Simulation summary

| Formula | Case | Method | Remark | Result |
|---|---|---|---|---|
| gas-phase reaction between MoCl4 and GeH3 yielding MoCl3 and GeH3Cl by abstraction | - | PW6B95-D3(BJ)//ωB97X-D3(BJ) | the same calculation in ωB97M-V missed its lab check on activation energies | enthalpy of activation at 298 K relative to the separated reactants on the quartet path -30.7 kJ mol⁻¹ |
| gas-phase reaction of tetracarbonyl(cyclopentadienyl)tantalum with N2H4 to form Ta(NH2NH)(CO)4 and cyclopentadiene | - | PBE0-D3(BJ)//ωB97X-D3(BJ) | the same calculation in ωB97M-V missed its lab check on activation energies; the saddle lies below the separated products | activation enthalpy at 298 K relative to the separated reactants on the singlet surface 111.1 kJ mol⁻¹ |
| the gas-phase silylation Sc(Me-amd)Cp2 + Si2H6 → Sc(SiH3)Cp2 + SiH3N(C(CH3)(NCH3))(CH3) | Me-amd: N,N'-dimethylacetamidinate | PW6B95-D3(BJ)//ωB97X-D3(BJ) | not checked against measurements; the saddle lies below the separated products; part of the path wasn't followed, so the barrier may be higher | activation enthalpy at 298 K relative to the separated reactants on the singlet surface 61.9 kJ mol⁻¹ |
| the gas-phase protolysis ReF6 + HCl → ReClF5 + HF | - | r2SCAN-D4//ωB97X-D3(BJ) | the same calculation in ωB97M-V missed its lab check on activation energies; strong spin-orbit coupling is left out | Δ‡H at 298 K (doublet PES, referenced to separated reactants) 80.3 kJ mol⁻¹ |
| the gas-phase ligand exchange Si(CH2CH3)2(CH3)2 + Zn(C2H5)2 → Si(CH2CH3)3(CH3) + Zn(C2H5)(CH3) | - | PBE0-D3(BJ)//ωB97X-D3(BJ) | not checked against measurements | activation enthalpy at 298 K relative to the separated reactants on the singlet surface 204.9 kJ mol⁻¹ |
| vapor-phase conversion of NbCl5 and GeH4 into NbHCl4 and GeH3Cl by exchange of ligands | - | PBE0-D3(BJ)//ωB97X-D3(BJ) | not checked against measurements | activation enthalpy at 298 K relative to the separated reactants on the singlet surface 79.7 kJ mol⁻¹ |
| gas-phase reaction MoH2Cp2 + Si(OCH3)(OSiH3)3 → MoH2(CH3O)Cp + Si(OSiH3)3(cyclo[CHCHCHCHCH]) | second reactant: a molecular model of a methoxy group; surface modeled: silica | r2SCAN-D4//ωB97X-D3(BJ) | not checked against measurements; the saddle lies below the separated products | activation enthalpy at 298 K relative to the separated reactants on the singlet surface 188.7 kJ mol⁻¹ |
| the gas-phase protolysis Sn(CH3O)3(CH3) + CH3OH → Sn(CH3O)4 + CH4 | - | PW6B95-D3(BJ)//ωB97X-D3(BJ) | the same calculation in ωB97M-V missed its lab check on activation energies | activation enthalpy at 298 K relative to the separated reactants on the singlet surface 123.7 kJ mol⁻¹ |
| the gas-phase protolysis SiH2I2 + CH3CH(CH3)OH → SiHI2OCH(CH3)2 + H2 | - | r2SCAN-D4//ωB97X-D3(BJ) | the same calculation in ωB97M-V missed its lab check on activation energies | activation enthalpy at 298 K relative to the separated reactants on the singlet surface 93.0 kJ mol⁻¹ |
| vapor-phase conversion of Rh(CH2CHCH2)3 and GeH4 into RhH(CH2CHCH2)2 and GeH3CH2CHCH2 by exchange of ligands | - | PW6B95-D3(BJ)//ωB97X-D3(BJ) | not checked against measurements; part of the path wasn't followed, so the barrier may be higher | activation enthalpy at 298 K relative to the separated reactants on the singlet surface 91.6 kJ mol⁻¹ |
| gas-phase protolysis TaH3Cp2 + CH3OH → TaH2(CH3O)Cp2 + H2 | - | r2SCAN-D4//ωB97X-D3(BJ) | the same calculation in ωB97M-V missed its lab check on activation energies | activation enthalpy at 298 K relative to the separated reactants on the singlet surface 106.6 kJ mol⁻¹ |
| homogeneous gas-phase protolytic reaction between SiCl2(OH)2 and H2O producing SiCl(OH)3 and HCl | - | ωB97M-V//ωB97X-D3(BJ) | this method missed its lab check on activation energies; part of the path wasn't followed, so the barrier may be higher | activation enthalpy at 298 K relative to the separated reactants on the singlet surface 45.2 kJ mol⁻¹ |